When a single Co atom adsorbed on a pseudomorphic Pt bilayer on Ir(111) is calculated with r2SCAN+rVV10 (remark: the added element's arrangement is assumed), the distance to the closest Pt atom at the energetically most favorable site is 2.44 angstrom, the had at the global-minimum site (zero at the clean surface's outermost atom) is 1.91 angstrom, the Bader charge at the most stable site is 0.67 e, the magnitude of the Hirshfeld atomic spin population N↑ − N↓ of the adatom at the minimum-energy site is 2.48 μB and the E_hcp − E_fcc is 0.020 eV.

We ran r2SCAN+rVV10 on a single Bi adatom on Pt(100) and found that its shortest distance to an Pt atom at the transition state of the lowest-barrier hop is 2.57 angstrom, its saddle-point height over the outermost atom of the clean surface, lowest-energy hopping path is 2.12 angstrom, its q_Bader(TS), lowest-barrier hop is 0.76 e and its Hirshfeld spin moment (absolute value) of the diffusing adatom at the top of the lowest hopping barrier is 0.00 μB.